## NH2/NH-terminated amorphous Si3N4 (4.3 NH2/nm², 4.3 NH/nm²), reaction [CH3O3S]* + Ru(tmm)(CO)3 → [CH3O3S]Ru(tmm)(CO)2* + CO (Ru(tmm)(CO)3 = tricarbonyl(trimethylenemethane)ruthenium) at a full inhibitor layer of methanesulfonic acid (bound by MeSO3H + NH2* → CH3SO3* + NH3; 3.4 per nm²), less one molecule per cell,, surface cell area 1.16 nm²
r2SCAN+rVV10 results
remark: an unconfirmed saddle; one patch of a glass that a learned potential made; the slab has a lower form
length of the reacting Ru–O bond in the transition-state structure: 2.65 Å
length of the reacting Ru–C bond in the transition-state structure: 2.72 Å

## amorphous SiO2 with 4.1 OH/nm², reaction [C5H13O2Si]* + Ru(chd)(CO)3 → [C5H13O2Si]Ru(chd)(CO)2* + CO (Ru(chd)(CO)3 = tricarbonyl(1,3-cyclohexadiene)ruthenium) at a full inhibitor layer of trimethoxy(propyl)silane (bound by Si(nPr)(OMe)3 + H* → SiC5H13O2* + CH4O; 2.8 per nm²), less one molecule per cell,, surface cell area 1.45 nm²
r2SCAN+rVV10 results
remark: an unconfirmed saddle; one patch of a glass that a learned potential made; the slab has a lower form
length of the reacting Ru–O bond in the transition-state structure: 2.83 Å
length of the reacting Ru–C bond in the transition-state structure: 2.95 Å

## pristine Ru(0001), reaction [CH3O3S]* + Ru(tmm)(CO)3 → [CH3O3S]Ru(tmm)(CO)2* + CO (Ru(tmm)(CO)3 = tricarbonyl(trimethylenemethane)ruthenium) at a full inhibitor layer of methanesulfonic acid (bound by MeSO3H → CH3SO3* + ½ H2; 5.7 per nm²), surface cell area 1.57 nm²
r2SCAN+rVV10 results
remark: an unconfirmed saddle
length of the reacting Ru–O bond in the transition-state structure: 2.76 Å
length of the reacting Ru–C bond in the transition-state structure: 2.61 Å

## Cu2O(100) model of the Cu native oxide, with 5.6 bridging OH sites per nm², reaction Ru(tmm)(CO)3 → Ru(tmm)(CO)2* + CO (Ru(tmm)(CO)3 = tricarbonyl(trimethylenemethane)ruthenium) at a full inhibitor layer of ethanol (bound by EtOH + OH* → C2H5O* + H2O; 5.6 per nm²), less one molecule per cell,, surface cell area 1.43 nm²
r2SCAN+rVV10 results
length of the reacting Ru–O bond in the transition-state structure: 3.11 Å
length of the reacting Ru–C bond in the transition-state structure: 2.68 Å

## amorphous HfO2 with 6.7 OH/nm², reaction Ru(tmm)(CO)3 → Ru(tmm)(CO)2* + CO (Ru(tmm)(CO)3 = tricarbonyl(trimethylenemethane)ruthenium) at a full inhibitor layer of butylphosphonic acid (bound by BuPO3H2 + OH* → PC4H10O3* + H2O; 3.3 per nm²), less one molecule per cell,, surface cell area 1.19 nm²
r2SCAN+rVV10 results
remark: an unconfirmed saddle; one patch of a glass that a learned potential made
length of the reacting Ru–O bond in the transition-state structure: 2.66 Å
length of the reacting Ru–C bond in the transition-state structure: 2.71 Å

## amorphous Al2O3 with 7.2 OH per nm², reaction Ru(tmm)(CO)3 → Ru(tmm)(CO)2* + CO (Ru(tmm)(CO)3 = tricarbonyl(trimethylenemethane)ruthenium) at a full inhibitor layer of acetic acid (bound by AcOH + OH* → C2H3O2* + H2O; 5.4 per nm²), 1.11 nm² cell
r2SCAN+rVV10 results
remark: a surface atom is drawn up, over an unknown barrier; an unconfirmed saddle; one patch of a glass that a learned potential made; the reference layer relaxed to a lower form; the slab has a lower form
length of the reacting Ru–O bond in the transition-state structure: 2.85 Å
length of the reacting Ru–C bond in the transition-state structure: 2.86 Å